rev-vdW-DF2//r2SCAN+rVV10 run on (101) face of α-cristobalite (SiO2) bearing 4.9 single silanols (≡Si–OH) per square nanometre, reaction O-Sc(C5H5)2* + H2O → O-Sc(C5H5)(OH)* + CpH (co-reactant's ligand exchange; following O-H* + ScCp3 → O-Sc(C5H5)2* + CpH; the grafted Sc is bonded to one O and one OH of the surface), 1.63 nm² cell (remark: r2SCAN+rVV10 missed its lab check on barriers) finished: E(TS) − E(adsorbed reactants) = 0.89 eV, ETS relative to the separated reactants = -0.12 eV, reverse activation energy relative to the adsorbed products = 0.39 eV